DFT results

Crystal & System & Theory & d_min(In–Te), q = +1 [angstrom] & In off-site displacement, q = +1 [angstrom] \\
\hline
CdTe & point defect In(Cd) & hybrid DFT (HSE06) & 2.79 & 0.01 \\